First-principles data

Crystal  Symmetry  Functional  Imaginary part of the interband dielectric function at 3 eV  Imaginary part of the interband dielectric function at 5 eV
GeYZn  P-6m2  DFT (r2SCAN)  12  10